Computed values

rhombohedral Sc₆OsO₁₂ (#148) | r2SCAN | conduction-band effective mass: 3.20 m0